Calculated properties

* vitreous MgAl2O4, reaction Mg-O + HF → Mg-F + H-O of one molecule with one Mg-O bond, a single bond of length 2.01 Å selected for low TS energy, target Mg bound to 5 O, departing O bound to 2 Al plus 1 Mg at 98° and 151° from the bond: PBE0-D3(BJ) on r2SCAN+rVV10 geometries (remark: barely checked against measurements; a learned potential made the glass; other bonds change too; probably about 0.2 eV too low, to judge by coupled cluster on molecules; the search is unsure in glasses with a metal; includes the molecule's move from another atom, where it may react more easily; the attacked bond doesn't fully break) Ea (from the molecule's lowest state next to the bond) 0.12 eV